[DFT-r2SCAN] Ru in P63/mmc, Cu-H pair (Cu on Ru's site and interstitial H), 96-site supercell, 3.28 Å apart, sharing 3 host neighbours, H beside 6 Ru (remark: not checked against measurements): binding energy of the complex (positive if association is favoured) = 0.043 eV
[rev-vdW-DF2 on r2SCAN+rVV10 geometries] one B atom on free-standing monolayer h-BN with a six-atom hole (one ring) whose 6 rim atoms each carry one H (remark: barely checked against measurements; a lower state that displaces an atom of the sheet isn't counted): energy released on binding the free atom at its most stable site = 1.17 eV, deepest-site energy referenced to an adatom on the defect-free sheet = -0.51 eV
[RPBE on rescaled r2SCAN geometries] Mo in Im-3m, Ru-Ru pair (Ru on Mo's site), 108-site supercell, 2.92 Å apart, on lattice sites 2.73 Å apart, sharing no host neighbours (remark: the same calculation in r2SCAN missed its lab check on indium's pairs in Cu and Ag): binding energy of the complex (positive if association is favoured) = 0.113 eV
[PBEsol on rescaled r2SCAN geometries] cubic Al in Fm-3m, no. 225, pair of Ti atoms, each substituting for Al,, cell with 108 lattice sites, actual separation 4.96 Å, nominal site separation 4.88 Å, 2 mutual host neighbours (remark: the same calculation in r2SCAN missed its lab check on indium's pairs in Cu and Ag): binding energy of the complex (positive if association is favoured) = 0.024 eV
[PBEsol on rescaled r2SCAN geometries] cubic intermetallic NiAl in Pm-3m, no. 221, Mn_Al–C_Ni pair with C off-center, CsCl-type structure, 108-site supercell, pair separation 3.78 Å, ideal site separation 4.75 Å, 1 shared host neighbour(s), C coordinated by 1 Ni and 4 Al (remark: not checked against measurements; the lone C has another site of nearly the same energy; may include binding to the vacancy beside C): binding energy of the complex (positive if association is favoured) = 0.008 eV
[PBEsol on rescaled r2SCAN geometries] cubic Cu in Fm-3m, no. 225, pair of substitutional vanadium (replacing copper) and interstitial oxygen atoms, 108-site cell, d_pair = 3.01 Å, 3 host neighbors in common, CN(O–Cu) = 6 (remark: not checked against measurements): binding energy of the complex (positive if association is favoured) = -0.083 eV
[RPBE on rescaled r2SCAN geometries] tetragonal intermetallic CuAl2 in I4/mcm, no. 140, pair of substitutional ruthenium (replacing copper) and interstitial nitrogen atoms, θ phase, 96-atom host supercell (remark: not checked against measurements): binding energy of the lowest-energy configuration found (positive = attractive) = 0.099 eV
[PBEsol on rescaled r2SCAN geometries] cubic Nb in Im-3m, no. 229, pair of substitutional titanium (replacing niobium) and interstitial oxygen atoms, 108-site cell, d_pair = 2.15 Å, 4 host neighbors in common, CN(O–Nb) = 5 (remark: not checked against measurements): binding energy of the complex (positive if association is favoured) = 0.221 eV
[RPBE on rescaled r2SCAN geometries] NiSi in Pnma, As-As pair (As on Si's site), MnP type structure, 96-site supercell (remark: not checked against measurements): binding energy of the lowest-energy configuration found (positive = attractive) = 0.027 eV
[r2SCAN+rVV10] one C atom on free-standing graphene with a divacancy whose 4 rim atoms are replaced by N and O in turn (remark: barely checked against measurements; a lower state that displaces an atom of the sheet isn't counted): energy released on binding the free atom at its most stable site = 3.11 eV, deepest-site energy referenced to an adatom on the defect-free sheet = -2.10 eV
[RPBE on rescaled r2SCAN geometries] cubic intermetallic RuAl in Pm-3m, no. 221, defect pair of interstitial oxygen and off-center fluorine substituting for ruthenium, CsCl type structure, 108-site supercell, 2.90 Å apart, sharing no host neighbours, F beside 2 Al, O beside 2 Al (remark: not checked against measurements; may include binding to the vacancy beside F): binding energy of the complex (positive if association is favoured) = 1.184 eV